Calculated properties

Q: What does ωB97M-V//r2SCAN+rVV10 give for the reaction Zn(Me2amd)2* → Zn vacancy + Zn(Me2amd)2(g) (Me2amd = N,N'-dimethylacetamidinate) at a top Zn atom (originally bonded to 4 Cl) on (100) surface of δ-ZnCl₂ (periodic surface cell, 1.82 nm² in area) (remark: not checked against measurements; a state may be metastable)?
A: The E_des of the etch product is 2.82 eV.